Computed values

compound & symmetry & theory & remark & formation energy [eV per atom] \\
\hline
RbTe & P-62m, No. 189 & PBEsol+D3(BJ) & doubtful: it includes the strain energy of another functional's geometry & -0.76 \\
Cu12Pt3Rh & P4/mmm, No. 123 & DFT (LDA) & doubtful: it includes the strain energy of another functional's geometry & -0.07 \\
Fe3Ni2Pd3 & Cmmm, No. 65 & RPA@PBEsol & doubtful: it includes the strain energy of another functional's geometry & -0.13 \\
I4TiZr & Cm, No. 8 & TM & doubtful: it includes the strain energy of another functional's geometry & -1.08 \\
MgNiN & P4/mmm & DFT (r2SCAN) & - & -0.44 \\
Co2Nb2Rh & P4/mbm, No. 127 & hybrid DFT (HSE06) & doubtful: it includes the strain energy of another functional's geometry & -0.10 \\
Si2Ta2Zr & P4/mbm, No. 127 & SOGGA & doubtful: it includes the strain energy of another functional's geometry & -0.76 \\
Ga2MgPtSr & Imm2, No. 44 & TM & doubtful: it includes the strain energy of another functional's geometry & -0.57 \\